Simulation summary

- TlBF4 (space group Pnma): the Bethe-Salpeter equation (on r2SCAN's bands) S_1 exciton binding energy (BSE) 1.357 eV, first bright exciton energy above S_1 72 meV, offset above S_1 of the lowest singlet exciton that is not optically dark 72 meV, total oscillator strength of the lowest bright exciton 5.94 per nm³, f_osc (first bright exciton, optimal polarization) 17.8 per nm³, energy of the lowest singlet exciton relative to the lowest triplet 1563.0 meV
- B3ON2H (space group Cm): the Bethe-Salpeter equation (on r2SCAN's bands) S_1 exciton binding energy (BSE) 1.644 eV, first bright exciton energy above S_1 0.000 meV, offset above S_1 of the lowest singlet exciton that is not optically dark 0.000 meV, total oscillator strength of the lowest bright exciton 7.94 per nm³, f_osc (first bright exciton, optimal polarization) 23.8 per nm³, energy of the lowest singlet exciton relative to the lowest triplet 144.6 meV
- cesium dichloroiodate (space group P63/mmc): the Bethe-Salpeter equation (on r2SCAN's bands) S_1 exciton binding energy (BSE) 1.905 eV, energy of the lowest singlet exciton relative to the lowest triplet 572.9 meV, f_osc (first bright exciton, optimal polarization) 0.2 per nm³, total oscillator strength of the lowest bright exciton 0.17 per nm³, offset above S_1 of the lowest singlet exciton that is not optically dark 1209 meV, first bright exciton energy above S_1 1209 meV
- HgBa2F6 (space group P21/c), gap: G0W0: the Bethe-Salpeter equation (on r2SCAN's bands) S_1 exciton binding energy (BSE) 1.581 eV, first bright exciton energy above S_1 191 meV, offset above S_1 of the lowest singlet exciton that is not optically dark 28 meV, total oscillator strength of the lowest bright exciton 0.14 per nm³, f_osc (first bright exciton, optimal polarization) 0.4 per nm³, energy of the lowest singlet exciton relative to the lowest triplet 1303.8 meV
- MgRb2I2Cl2 (space group I4/mmm): the Bethe-Salpeter equation (on r2SCAN's bands) S_1 exciton binding energy (BSE) 0.634 eV, first bright exciton energy above S_1 0.000 meV, offset above S_1 of the lowest singlet exciton that is not optically dark 0.000 meV, energy of the lowest singlet exciton relative to the lowest triplet 100.5 meV
- LiSrGaAl2N4 (space group P42/m): the Bethe-Salpeter equation (on r2SCAN's bands) S_1 exciton binding energy (BSE) 0.361 eV, offset above S_1 of the lowest singlet exciton that is not optically dark 0.000 meV
- SiO4Se (space group Pna21): the Bethe-Salpeter equation (on r2SCAN's bands) S_1 exciton binding energy (BSE) 2.434 eV, energy of the lowest singlet exciton relative to the lowest triplet 675.2 meV, f_osc (first bright exciton, optimal polarization) 1.9 per nm³, total oscillator strength of the lowest bright exciton 0.65 per nm³, offset above S_1 of the lowest singlet exciton that is not optically dark 0.000 meV, first bright exciton energy above S_1 0.000 meV
- trisodium niobate (space group P2/c), gap: G0W0: the Bethe-Salpeter equation (on r2SCAN's bands) S_1 exciton binding energy (BSE) 1.794 eV, first bright exciton energy above S_1 68 meV, offset above S_1 of the lowest singlet exciton that is not optically dark 30 meV, total oscillator strength of the lowest bright exciton 0.11 per nm³, f_osc (first bright exciton, optimal polarization) 0.3 per nm³, energy of the lowest singlet exciton relative to the lowest triplet 511.3 meV
- RhNa9Si6O18 (space group Pc): the Bethe-Salpeter equation (on r2SCAN's bands) S_1 exciton binding energy (BSE) 3.016 eV, energy of the lowest singlet exciton relative to the lowest triplet 554.2 meV, offset above S_1 of the lowest singlet exciton that is not optically dark 2604 meV
- HfGeBr6 (space group R3), gap: HSE06: the Bethe-Salpeter equation (on r2SCAN's bands) S_1 exciton binding energy (BSE) 0.880 eV, first bright exciton energy above S_1 0.000 meV, offset above S_1 of the lowest singlet exciton that is not optically dark 0.000 meV, total oscillator strength of the lowest bright exciton 5.05 per nm³, f_osc (first bright exciton, optimal polarization) 7.6 per nm³, energy of the lowest singlet exciton relative to the lowest triplet 210.2 meV
- Hf2TiO6 (space group Pbcn): the Bethe-Salpeter equation (on r2SCAN's bands) S_1 exciton binding energy (BSE) 1.054 eV, first bright exciton energy above S_1 187 meV, offset above S_1 of the lowest singlet exciton that is not optically dark 128 meV, total oscillator strength of the lowest bright exciton 0.65 per nm³, f_osc (first bright exciton, optimal polarization) 2.0 per nm³, energy of the lowest singlet exciton relative to the lowest triplet 56.2 meV
- GaErRb2F6 (space group Fm-3m), gap: G0W0: the Bethe-Salpeter equation (on r2SCAN's bands) S_1 exciton binding energy (BSE) 1.309 eV, first bright exciton energy above S_1 0.000 meV, offset above S_1 of the lowest singlet exciton that is not optically dark 0.000 meV, total oscillator strength of the lowest bright exciton 7.88 per nm³, f_osc (first bright exciton, optimal polarization) 7.9 per nm³, energy of the lowest singlet exciton relative to the lowest triplet 1528.6 meV